Computed values

At the DFT (PBEsol) level, Al3CoNiTi (I4/mmm, No. 139) shows a mean atomic volume of 12.9 A^3/atom.